Computed values

Compound, Symmetry, System, Theory, Remark, Result, observed
InPdLa, #187, -, PBEsol, -, V/N 24.0 Å³ per atom, -
ZnCN2, #166, -, HSE12, -, calculated smallest direct gap 5.162 eV; median photon energy of the optical transitions 9.005 eV, -
PtRbCsC2, #156, -, PBEsol, without LO-TO splitting, highest Γ-point phonon frequency 1794 1/cm, -
MgBAsO5, #152, -, HSE06, -, V/N 10.3 Å³ per atom, -
Ga2Fe, #123, -, MACE-MPA-0 (machine-learned potential), not the ground state, V/N 15.3 Å³ per atom, -
Ga3Sb4BN8, P3m1, on the lattice of Ga3Al4BN8, PBEsol, -, calculated band gap 0.00 eV, -
PtHfSr2O6, #225, -, mBJ, -, threshold energy for strong absorption (10 per micrometer) 4.593 eV; R at 589 nm 13.62 %; index of refraction at 589 nm 2.170; extinction coefficient at 589 nm 0.000; index of refraction at 193 nm 2.575; extinction coefficient at 193 nm 1.119, -
brookite TiO2, Pbca, +1.5% uniaxial strain along [100], r2SCAN, -, directional harmonic mean hole mass ⟨1/mh*⟩⁻¹ 1.570 mₑ; elastic strain energy 1.439 meV atom⁻¹; uniaxial stress σ (positive in tension) 3.085 GPa, "unstrained TiO2 (anatase, I41/amd): hole mass 0.8 m_e"
Zn8NbMn3, #156, at 5 GPa, vdW-DF2, doubtful: the result may owe much to the strain of another method's geometry, maximum local spin moment 3.356 μ_B, -
InGa3PNSb2, Pmm2, -, PET-OMAD-S (machine-learned potential), -, wavenumber of the lowest-lying optical phonon at the Brillouin zone centre (negative if imaginary) 31.13 1/cm, -
CuPt2Cr, #123, -, BEEF-vdW, -, V/N 14.2 Å³ per atom, -
VPb2O4, #139, -, MVS, -, magnetic moment per atom 0.14 μB per atom, -